Tc2PdPt8 in C2/m, element: Pt by PBEsol, harmonic => single-axis r.m.s. vibration amplitude of platinum at 298 K calculated with the PBEsol functional 0.058 angstrom